Calculated properties

crystal, space group, method, remark, result, experiment
L10 MnPt, -, SevenNet-l3i5 (machine-learned potential), not the ground state, elastic constant C44 90.50 GPa; Poisson's ratio (Hill average) 0.383; longitudinal speed of sound in a polycrystal 4.399 km/s; transverse speed of sound in a polycrystal 1.914 km/s; elastic Debye temperature 259.8 K, -
ordered Mg₀.₂₅Cd₀.₅Zn₀.₂₅Se, #160, SevenNet-0 (machine-learned potential), -, elastic constant C44 14.17 GPa; Poisson's ratio (Hill average) 0.343; longitudinal speed of sound in a polycrystal 3.814 km/s; transverse speed of sound in a polycrystal 1.867 km/s; elastic Debye temperature 206.6 K, -
AsGaIn₂P₂, #156, PBEsol, -, elastic constant C44 29.31 GPa; Poisson's ratio (Hill average) 0.283; Vickers hardness (empirical estimate) 5.037 GPa; longitudinal speed of sound in a polycrystal 4.731 km/s; transverse speed of sound in a polycrystal 2.602 km/s; elastic Debye temperature 297.3 K, -
C₂SiTi₄Zn, #187, PET-OMat-S (machine-learned potential), -, elastic constant C44 73.17 GPa, -
lithium bismuthate, #167, MACE-MPA-0 (machine-learned potential), -, elastic constant C44 55.84 GPa; Poisson's ratio (Hill average) 0.292; longitudinal speed of sound in a polycrystal 4.955 km/s; transverse speed of sound in a polycrystal 2.685 km/s; elastic Debye temperature 384.3 K, -
Cd₃Li, #221, PBE, -, elastic constant C44 23.29 GPa; Poisson's ratio (Hill average) 0.337; longitudinal speed of sound in a polycrystal 3.090 km/s; transverse speed of sound in a polycrystal 1.531 km/s; elastic Debye temperature 188.3 K, -
titanium mononitride, -, PBEsol, -, elastic constant C44 166.3 GPa; Poisson's ratio (Hill average) 0.231; longitudinal speed of sound in a polycrystal 10.11 km/s; transverse speed of sound in a polycrystal 5.978 km/s; elastic Debye temperature 937.4 K, "C44 = 163 GPa (cubic), Poisson's ratio = 0.222 (ceramic, hot isostatically pressed at 180 MPa, about 99.3% dense, vibrating discs), longitudinal speed of sound = 9.4 km/s (Brillouin scattering), transverse speed of sound = 5.72 km/s (Brillouin scattering), Debye temperature = 636 K (B1, calorimetric, computed per mole of metal atoms, not per mole of all atoms, low-temperature specific heat)"
AlTa, #123, PBEsol, -, elastic constant C44 115.0 GPa, -